Computed values

Task: estimate the DFT-r2SCAN result for Ge-site As (site 5 of 6) in ordered Sn<sub>0.3125</sub>Ge<sub>0.375</sub>Si<sub>0.3125</sub> (space group P1) (sublattice concentration 1/12).
Answer: lattice constant a 4.189 Å, lattice constant b 7.188 Å, lattice constant c 14.18 Å, mean distance from the doped site to its 4 nearest neighbours 2.592 Å and change in volume per atom 0.403 %

Task: estimate the DFT-r2SCAN result for W-site Zr in ordered W<sub>0.5</sub>Mo<sub>0.5</sub>Ni (space group P4/mmm) (sublattice concentration 1/8).
Answer: lattice constant a 3.745 Å, lattice constant c 3.747 Å, mean distance from the doped site to its 12 nearest neighbours 2.714 Å and change in volume per atom 1.151 %

Task: estimate the DFT-r2SCAN result for Ti2IrSi2 (space group P4/mbm).
Answer: lattice constant a 6.103 Å, lattice constant c 3.914 Å, density 7.841 g/cm³, mean distance to the nearest neighbour 2.461 Å and shortest distance between two atoms 2.363 Å

Q: What does DFT-r2SCAN give for As-site Sb (9-fold site) in Rh<sub>6</sub>SrAs<sub>4</sub> (space group P-6m2) (sublattice concentration 1/12)?
A: The lattice constant a is 7.282 Å, the lattice constant c is 3.852 Å, the mean distance from the doped site to its 9 nearest neighbours is 2.617 Å and the change in volume per atom is 1.522 %.